InGaZnO<sub>4</sub> (R3m) with [Zr_In] = 4.9×10²⁰ cm⁻³ (4% of all In sites), non-SOC calculation, crystal with distinct Ga and Zn layers, ordered array of charge-neutral dopants, undoped lattice constants from r2SCAN by LAK on r²SCAN geometries (remark: not checked against measurements) → Fermi level above the conduction band edge 0.750 eV